Calculated properties

OH-terminated amorphous Al2O3 (7.2 OH nm⁻²), reaction [C2H3O2]* + Mo(CO)6 → [C2H3O2]Mo(CO)5* + CO at a full inhibitor layer of acetic acid (bound by AcOH + OH* → C2H3O2* + H2O; 5.4 per nm²), 1.11 nm² supercell, gas pressure 10 Pa / transition-state theory on optB88-vdW//r2SCAN+rVV10 (remark: not checked against measurements; one patch of a glass that a learned potential made; the reference layer relaxed to a lower form; the slab has a lower form; with estimated vibrations) / log10 of the net turnover frequency in s⁻¹ at 150 °C, neglecting competing reactions: -7.1 / log10 of the net turnover frequency in s⁻¹ at 250 °C, neglecting competing reactions: -5.7 / log10 of the net turnover frequency in s⁻¹ at 350 °C, neglecting competing reactions: -4.7
clean (110) facet of W, reaction [C2H3O2]* + HfCp(OMe)3 → OMe* + [C2H3O2]Hf(C5H5)(OMe)2* (HfCp(OMe)3 = (cyclopentadienyl)trimethoxohafnium) at a full inhibitor layer of acetic acid (bound by AcOH → C2H3O2* + ½ H2; 7.4 per nm²), less one molecule per cell,, 1.48 nm² supercell, gas pressure 10 Pa / transition-state theory on optB88-vdW//r2SCAN+rVV10 (remark: not checked against measurements; from a constrained structure, not a true saddle; the final products' energy is unknown; with estimated vibrations) / log10 of the net turnover frequency in s⁻¹ at 150 °C, neglecting competing reactions: -58.4 / log10 of the net turnover frequency in s⁻¹ at 250 °C, neglecting competing reactions: -48.7 / log10 of the net turnover frequency in s⁻¹ at 350 °C, neglecting competing reactions: -42.0
amorphous Si3N4 with surface densities of 4.3 NH2 and 4.3 NH per nm², reaction benzaldehyde → C7H6O* (in which the surface's Si-N bond parts), 1.16 nm² supercell, gas pressure 10 Pa / transition-state theory on ωB97M-V//r2SCAN+rVV10 (remark: r2SCAN+rVV10 missed its lab check on sticking probabilities; its edge-sharing tetrahedra may be unusually reactive; one patch of a glass that a learned potential made; the product can fall back, so it assumes a further step that takes 1 s; the slab has a lower form) / log10 of the net turnover frequency in s⁻¹ at 150 °C, neglecting competing reactions: -7.4 / log10 of the net turnover frequency in s⁻¹ at 250 °C, neglecting competing reactions: -6.4 / log10 of the net turnover frequency in s⁻¹ at 350 °C, neglecting competing reactions: -5.7 / log10 of the net turnover frequency in s⁻¹ at 450 °C, neglecting competing reactions: -6.2
clean (0001) facet of Ru, reaction [C2H5O]* + Ru(chd)(CO)3 → [C2H5O]Ru(chd)(CO)2* + CO (Ru(chd)(CO)3 = tricarbonyl(1,3-cyclohexadiene)ruthenium) at a full inhibitor layer of ethanol (bound by EtOH → C2H5O* + ½ H2; 5.7 per nm²), 1.57 nm² supercell, gas pressure 10 Pa / transition-state theory on rev-vdW-DF2//r2SCAN+rVV10 (remark: not checked against measurements; a spectator ligand has slipped on or left its metal; from a constrained structure, not a true saddle; the top may be a constrained point on the way into the layer; with estimated vibrations) / log10 of the net turnover frequency in s⁻¹ at 150 °C, neglecting competing reactions: -29.9 / log10 of the net turnover frequency in s⁻¹ at 250 °C, neglecting competing reactions: -24.9 / log10 of the net turnover frequency in s⁻¹ at 350 °C, neglecting competing reactions: -21.4
OH-terminated amorphous HfO2 (6.7 OH nm⁻²), reaction O-[C3H9Si]* + Hf(NMe2)4 → O-Hf(NMe2)3* + [C3H9Si]NMe2 (Hf(NMe2)4 = tetrakis(dimethylamido)hafnium) at a full inhibitor layer of chlorotrimethylsilane (bound by SiMe3Cl + H* → SiC3H9* + HCl; 2.5 per nm²), 1.19 nm² supercell, gas pressure 10 Pa / transition-state theory on HSE06-D3(BJ)//r2SCAN+rVV10 (remark: not checked against measurements; an unconfirmed saddle; one patch of a glass that a learned potential made; other bonds change too; with estimated vibrations) / log10 of the net turnover frequency in s⁻¹ at 150 °C, neglecting competing reactions: -20.7 / log10 of the net turnover frequency in s⁻¹ at 250 °C, neglecting competing reactions: -18.3 / log10 of the net turnover frequency in s⁻¹ at 350 °C, neglecting competing reactions: -16.6
amorphous SiO2 bearing 4.1 fluorine atoms per square nanometer, reaction HfCp(NMe2)3 → Hf(C5H5)(NMe2)2* + NMe2* (opening one of the surface's Si-O bonds; HfCp(NMe2)3 = (cyclopentadienyl)tris(dimethylamido)hafnium), 1.45 nm² supercell, gas pressure 10 Pa / transition-state theory on optB88-vdW//r2SCAN+rVV10 (remark: r2SCAN+rVV10 missed its lab check on sticking probabilities; one patch of a glass that a learned potential made; the product can fall back, so it assumes a further step that takes 1 s; the slab has a lower form; with estimated vibrations) / log10 of the net turnover frequency in s⁻¹ at 150 °C, neglecting competing reactions: 2.3 / log10 of the net turnover frequency in s⁻¹ at 250 °C, neglecting competing reactions: -1.6 / log10 of the net turnover frequency in s⁻¹ at 350 °C, neglecting competing reactions: -4.3 / log10 of the net turnover frequency in s⁻¹ at 450 °C, neglecting competing reactions: -6.2
clean (111) facet of Cu, reaction MoCl5 → MoCl5* (between the inhibitors) at a full inhibitor layer of butanethiol (bound by BuSH → C4H9S* + ½ H2; 6.1 per nm²), less one molecule per cell,, 1.48 nm² supercell, gas pressure 10 Pa / transition-state theory on optB88-vdW//r2SCAN+rVV10 (remark: not checked against measurements; each molecule is taken to wait as the bound ion; from a constrained structure, not a true saddle; the adsorbed precursor is ionized, so this holds only at about one per cell; the product can fall back, so it assumes a further step that takes 1 s; the top may be a constrained point on the way into the layer; with estimated vibrations) / log10 of the net turnover frequency in s⁻¹ at 250 °C, neglecting competing reactions: -3.9 / log10 of the net turnover frequency in s⁻¹ at 400 °C, neglecting competing reactions: -4.6 / log10 of the net turnover frequency in s⁻¹ at 550 °C, neglecting competing reactions: -6.2
amorphous Ta2O5 with 4.7 OH per nm², reaction O-H* + Ru(C6H6)(chd) → O-Ru(C6H6)(chd·H)* (Ru(C6H6)(chd) = (benzene)(1,3-cyclohexadiene)ruthenium), 1.27 nm² cell, gas at 10 Pa / transition-state theory on optB88-vdW//r2SCAN+rVV10 (remark: r2SCAN+rVV10 missed its lab check on sticking probabilities; a lower path may exist; one patch of a glass that a learned potential made; the path runs on past a lower product; the product can fall back, so it assumes a further step that takes 1 s; the slab has a lower form) / log10 of the net turnover frequency in s⁻¹ at 150 °C, neglecting competing reactions: -6.0 / log10 of the net turnover frequency in s⁻¹ at 250 °C, neglecting competing reactions: -6.7 / log10 of the net turnover frequency in s⁻¹ at 350 °C, neglecting competing reactions: -8.0 / log10 of the net turnover frequency in s⁻¹ at 450 °C, neglecting competing reactions: -9.0
clean (110) facet of Mo, reaction C5H9O* → C4H9* + CO* at a full inhibitor layer of pivalic acid (bound by tBuCOOH → C5H9O* + O* + ½ H2; 2.6 per nm²), in-plane cell area 1.54 nm² / transition-state theory on optB88-vdW//r2SCAN+rVV10 (remark: r2SCAN+rVV10 missed its lab check on layers' densities and losses; faster ways of decomposing weren't searched; the product can fall back, so it assumes a further step that takes 1 s; the products may lie far above their lowest places) / log10 of the net turnover frequency in s⁻¹ at 150 °C, neglecting competing reactions: -19.3 / log10 of the net turnover frequency in s⁻¹ at 250 °C, neglecting competing reactions: -15.6 / log10 of the net turnover frequency in s⁻¹ at 350 °C, neglecting competing reactions: -13.1 / log10 of the net turnover frequency in s⁻¹ at 450 °C, neglecting competing reactions: -11.3